Simulation summary

Task: estimate the DFT (PBE) result for Hf1 La1 Li1 O6 Ti1 [F$\bar{4}$3m] (under 5 GPa).
Answer: volume 12 Å³ per atom

Q: What does PET-OMAD-S (machine-learned potential) give for HfZrC$_{2}$ (hafnium zirconium carbide) [R$\bar{3}$m] (biaxially strained by +0.8% in the (11$\bar{2}$0) plane)?
A: The volume is 13 Å³ per atom.

Task: estimate the MACE-MPA-0 (machine-learned potential) result for the Ag-Ga-Al compound Ag$_{4}$GaAl$_{7}$ [R3m].
Answer: formation energy 0.0 eV per atom

Q: What does rSCAN give for Heusler CuRh2Sn [Fm-3m]?
A: The density of states within about 0.2 eV of the Fermi level is 0.371 states/eV per atom and the mean Fermi velocity is 5.457 10⁵ m/s.